Calculated properties

NiAuCu2Zn4 (space group R-3m), neutral V(Zn) defect (next to 3 Au, 4 Cu, 1 Ni and 6 Zn), supercell size: 32 atoms, reference: pure elements by r2SCAN+rVV10 → formation enthalpy 1.11 eV